First-principles data

ScCu2InO4 in C2/m, +3.6% biaxial strain in the (100) plane, other dimensions held by SevenNet-0 (machine-learned potential) → E(ε) − E(0) 25.53 meV atom⁻¹, mean in-plane stress (negative in compression) 7.696 GPa